{"compound": "Mn3Co", "space_group": "I4/mmm", "method": "MACE-MPA-0 (machine-learned potential)", "bulk modulus B0 [GPa]": 143}